First-principles data

Ag1 Cd2 In1 S4 (Cm, no. 8), substitutional zinc on the cadmium site (ZnCd) (site 2 of 2), substitution level 1/8 | r²SCAN | lattice constant a 15.12 Å | unit-cell edge length b 4.104 Å | c-axis lattice parameter 7.154 Å | mean distance between the dopant and its 4 nearest neighbours 2.373 Å | relative change in volume per atom -1.679 %
SrPdIn (P-62m), (10-10) surface, 13.0 Å film | GAM (remark: doubtful: it includes the strain energy of another functional's geometry) | surface energy 0.61 J/m²
(100) B1 Ca1 N1 Pd1 surface (P4/nmm, no. 129), film thickness 16.8 Å | GGA-PBEsol | workfunction 3.32 eV
Mn1 O4 Sn1 Zn1 (Imma, no. 74), substitutional indium on the tin site (InSn), substitution level 1/4 | HSE | DOS near E_F (about ±0.4 eV) 0.003 states/eV per atom | net magnetic moment of the simulation cell (spin only) 1 μ_B | largest single-site spin moment (m_max) 4.402 μ_B
Nb1 Ni2 Rh1 (P4/mmm, no. 123) | r²SCAN | DOS near E_F (about ±0.4 eV) 0.605 states/eV per atom
Cd2 In1 Li1 Te4 (I4̄2m, no. 121), substitutional silicon on the indium site (SiIn), substitution level 1/4 | r²SCAN (remark: doubtful: the moment doesn't fit the electron count, so bands are partly filled on this k-mesh) | net magnetic moment of the simulation cell (spin only) 0.502 μ_B | largest single-site spin moment (m_max) 0.090 μ_B
MgZn2Se2Te (Imm2), (100) surface, 4.1 Å film | DFT-LDA | calculated E_g (direct) 2.890 eV
Al3 As1 N2 (P6₃mc, no. 186), neutral aluminum vacancy (VAl) (next to 1 N), 48-atom cell, chemical potentials of the pure elements | PET-OMat-S (machine-learned potential) | E_f -1.24 eV